DFT results

* orthorhombic SnGeTe2 [Pnma]: r2SCAN+rVV10 electrons per atom (filled shells, Te 5s) 1.8, band centre from the valence band top (filled shells, Te 5s) -11.40 eV, electrons per atom (filled shells, Te 5p) 4.2, band centre from the valence band top (filled shells, Te 5p) -2.91 eV
* orthorhombic Y2PtGe6 [Cmce]: r²SCAN electrons per atom (filled shells, Y 4d) 2.1, band centre from the Fermi level (filled shells, Y 4d) -2.91 eV, electrons per atom (filled shells, Pt 5d) 8.9, band centre from the Fermi level (filled shells, Pt 5d) -4.41 eV, electrons per atom (filled shells, Ge 4s) 1.4, band centre from the Fermi level (filled shells, Ge 4s) -9.04 eV
* tetragonal TiFe5Al4 [P4/mmm]: r²SCAN electrons per atom (filled shells, Ti 3d) 2.9, band centre from the Fermi level (filled shells, Ti 3d) -2.02 eV, electrons per atom (filled shells, Fe 3d) 7.0, band centre from the Fermi level (filled shells, Fe 3d) -2.00 eV, electrons per atom (filled shells, Al 3p) 2.4, band centre from the Fermi level (filled shells, Al 3p) -3.91 eV
* monoclinic Pd5Cu2Zn2 [Cm]: r²SCAN electrons per atom (filled shells, Pd 4d) 9.5, band centre from the Fermi level (filled shells, Pd 4d) -2.77 eV, electrons per atom (filled shells, Cu 3d) 9.8, band centre from the Fermi level (filled shells, Cu 3d) -2.40 eV, electrons per atom (filled shells, Zn 3d) 10, band centre from the Fermi level (filled shells, Zn 3d) -7.26 eV